First-principles data

## reduced-density amorphous InGaZnO4 (ρ = 5.24 g cm⁻³), Ga atom (bonded to 4 O; 3.47 Å from the defect) at an O vacancy (charge 0; the missing O was bonded to 1 In, 1 Ga and 1 Zn; nearest metals Ga at 1.5 Å, Zn at 1.7 Å, In at 2.3 Å, Zn at 3.0 Å and Zn at 3.2 Å)
r²SCAN results
remark: such values missed their lab check; a learned potential made the glass; the structure isn't a minimum in HSE06
⁷¹Ga C_Q: 11.4 MHz
EFG asymmetry parameter η: 0.65